Simulation summary

Calculations on the reactant complex of the gas-phase ligand exchange Si(CH3)3(N(CH3)2) + AlH3 → SiH(CH3)2(N(CH3)2) + AlH2(CH3) (singlet) with r2SCAN-D4//ωB97X-D3(BJ) (remark: not checked against measurements) yield an enthalpy at 298 K relative to the separated reactants of -128.0 kJ/mol.
With HSE06 on r2SCAN+rVV10 geometries, we obtain for polar o-Hf$_{0.5}$Zr$_{0.5}$O$_{2}$ with 12.5% of the cations replaced by Al and 3.12% of the O sites left vacant as compensation ((001) film, biaxial strain ε = 0%, one quasi-random cation arrangement in a Hf$_{14}$Zr$_{14}$Al$_{4}$O$_{62}$ cell) (remark: not checked against measurements; a more distorted form of the stress-free polar phase is lower) a calculated band gap (counting any defect levels) of 4.9 eV.
Calculations on the reaction Ru(dmpd)2 → C14H21Ru* + H* (by C-H scission; Ru(dmpd)2 = bis(2,4-dimethylpentadienyl)ruthenium) at a full inhibitor layer of acetic acid (bound by AcOH → C2H3O2* + ½ H2; 7.6 per nm²), less one molecule per cell, on clean Ru(0001) (1.57 nm² surface unit cell) with r2SCAN+rVV10 (remark: not checked against measurements; a product has no bond to the surface, and might desorb) yield a reaction energy (from the separated reactants to the adsorbed products) of 0.45 eV.
Calculations on one N atom replacing one O atom in amorphous In-Ga-Zn oxide (In:Ga:Zn atomic ratio 1:1:2) (at the oxygen site bound to gallium at 1.84 and 1.88 Å and to zinc at 1.97 Å before defect formation) with HISS (remark: a learned potential made the glass; not checked against measurements, and a related check on crystals missed; a single hole may be bound too weakly; one site in one model; includes a lasting rearrangement of the glass) yield a transition level below conduction band (+1/0) of 0.83 eV and a transition level above valence band (+1/0) of 2.60 eV.